CuBSSe (space group Cc, no. 9), Cl replacing S (Cl<sub>S</sub>), site fraction 1/10 by DD-RSH-CAM → calculated largest eigenvalue gap in the neighborhood of the Fermi level 1.220 eV, calculated energy of the lowest unoccupied state relative to the highest occupied state 1.187 eV, net magnetic moment of the simulation cell (spin only) 1 μB, largest single-site spin moment (m<sub>max</sub>) 0.243 μB
HfTa<sub>2</sub>Nb<sub>2</sub> (space group R-3m, no. 166), (11-20) face, 11.7 Å thin film by BEEF-vdW → electronic density of states near the Fermi level (within about 0.2 eV) 1.478 states/eV per atom
BiSb3SeTe5 (space group Cm) by rev-vdW-DF2 → formation energy from the elements -0.17 eV/atom
ordered Hf<sub>0.5</sub>Ti<sub>0.5</sub>S<sub>0.5</sub>Se<sub>1.5</sub> (space group Pm, no. 6), sheet, number of layers: 1 by N12 (remark: doubtful) → workfunction 5.21 eV
InGa<sub>3</sub>Al<sub>2</sub>P<sub>6</sub> (space group C2, no. 5), (100) face, 5.9 Å thin film by N12-SX → calculated smallest valence-to-conduction band gap at the same k-point 1.179 eV
calcium iridate (CaIrO<sub>3</sub>) (space group P6<sub>3</sub>22, no. 182), Pt replacing Ir (Pt<sub>Ir</sub>), site fraction 1/6 by r2SCAN → unit-cell edge length a 5.486 angstrom, lattice constant c 5.200 angstrom, average distance from the impurity site to the 6 nearest atoms 2.039 angstrom, lattice volume change on a per-atom basis 0.370 %
InGa<sub>3</sub>N<sub>3</sub>As (space group Cm, no. 8), C replacing N (C<sub>N</sub>) (next to 3 Ga and 1 In), site fraction 1/12 by HSE06 → electronic density of states near the Fermi level (within about 0.4 eV) 0.069 states/eV per atom
FePt<sub>2</sub>Ni<sub>6</sub> (space group C2/m, no. 12), (100) face, 7.7 Å thin film by r²SCAN+rVV10 (remark: doubtful: it includes the strain energy of another functional's geometry) → specific surface energy 2.72 J m-2
Mn<sub>2</sub>ZrWO<sub>8</sub> (space group Cmmm, no. 65), (010) face, 10.5 Å thin film by r2SCAN (remark: not the ground state) → net magnetization 0.67 Bohr magnetons per atom
IrPTe (space group P2<sub>1</sub>3, no. 198), (001) face, 12.0 Å thin film by PBEsol → CBM depth below vacuum 4.65 eV
Zr<sub>2</sub>Ti<sub>3</sub>Si<sub>4</sub> (space group P2<sub>1</sub>/c, no. 14) by r2SCAN → electronic density of states near the Fermi level (within about 0.4 eV) 0.588 states/eV per atom
Hf3Mn2Pd (space group P4/mmm), (110) surface, 6.7 Å film by HSE06 → electronic density of states near the Fermi level (within about 0.2 eV) 0.578 states/eV per atom, degree of spin polarisation around E<sub>F</sub> -25.31 %, largest single-site spin moment (m<sub>max</sub>) 3.738 μB